Q: What does PBEsol give for CuInPI in I212121?
A: The theoretical max. energy gap near EF is 0.242 eV and the theoretical HOMO-LUMO gap is 0.242 eV.